monoclinic Be2Ge2BiSb3 (C2, monoclinic) by r2SCAN -> average nearest-neighbor distance at the 4-coordinate Ge site 2.675 Å
monoclinic PbAg2GeS2Se2 (C2, monoclinic) by PBEsol -> average nearest-neighbor distance at the 4-coordinate Ge site 2.306 Å
monoclinic HgCu2GeSTe2Se (Cm, monoclinic) by r2SCAN -> average nearest-neighbor distance at the 4-coordinate Ge site 2.483 Å